{"formula": "Li2O (111) (Fm-3m)/BP (111)B (F-43m)", "xc": "r2SCAN+rVV10", "W_sep [J m-2]": 1.52, "minimum interfacial distance [Å]": 1.34, "interfacial dipole [eV]": -3.42}